First-principles data

When MgLa2N2 (I4/mmm) is calculated with PET-OMat-S (machine-learned potential), the volume is 19.6 Å³ per atom.